Formula; Space group; System; Theory; Remark; Result; measured
Ba3SiSe5; I4/mcm; -; r²SCAN; -; "density 5.046 g/cm³; mean distance to the nearest neighbour 2.733 Å; lattice constant a 8.800 Å; lattice constant c 14.19 Å; mean distance from the Se site to its first shell of neighbours 2.929 Å"; Ba3SiSe5 (orthorhombic, Pnma): density 5.035 g/cm³ (calculated from X-ray cell)
InAlPSb; P-4m2; -; DFT-LDA; -; volume 26.2 Å³ per atom; -
AgCuIn2S4; I-42m; -; HISS; -; theoretical band gap 1.73 eV; -
IrPt3Rh4; R-3m; -; MACE-MPA-0 (machine-learned potential); -; "elastic constant C44 109.3 GPa; highest zone-centre vibration of the computed cell 213.2 cm⁻¹; energy of mixing from IrRh and PtRh in the R-3m structure 19.16 meV/atom; Poisson's ratio (Hill average) 0.313; longitudinal speed of sound in a polycrystal 5.118 km/s; transverse speed of sound in a polycrystal 2.671 km/s"; -
InB3Sb2As2; R3m; -; GGA-PBEsol; -; "density of states within about 0.2 eV of the Fermi level 0.162 states/eV per atom; shear modulus (Hill average) 41.93 GPa; Young's modulus (Hill average) 108.1 GPa; elastic constant C11 140.1 GPa; elastic constant C12 43.08 GPa; elastic constant C13 55.36 GPa"; -
Ti6PtSn; Pm-3; -; MS-B86bl; -; density of states within about 0.2 eV of the Fermi level 1.048 states/eV per atom; -
Be3Zn3Se5Te; P3m1; -; HSE; -; energy of formation -0.77 eV per atom; -
CaHgNi4; F-43m; -; GGA-PBEsol; -; energy of formation -0.14 eV per atom; -
Li2MgI4; C2/m; -; HSE; -; volume 33.7 Å³ per atom; -
CdZnSe2; P-4m2; -2% biaxial strain in the (001) plane; SevenNet-l3i5 (machine-learned potential); -; volume 26.3 Å³ per atom; -
Mo2PtRh; I4/mmm; -; HSE; without LO-TO splitting; top optical phonon 230 cm⁻¹; -
MgHgGe2P4; I-4; -; GGA-PBEsol; -; volume 22.0 Å³ per atom; -
SrBeSbH; P3m1; uniaxially strained by -1.5% along [0001]; GGA-PBEsol; -; "energy relative to the unstrained cell 0.958 meV/atom; uniaxial stress, positive in tension -1.072 GPa"; -
LaPtSbO6; P312; biaxial ε_∥ = +0.8%, (0001) plane; r²SCAN; -; strain normal to the (0001) plane -1.017 %; -
MgZr2C; R-3m; -; HSEsol; -; theoretical band gap 0.00 eV; -
RbAuSeO2; C2/c; -; DD-RSH-CAM; -; theoretical smallest direct gap 3.711 eV; -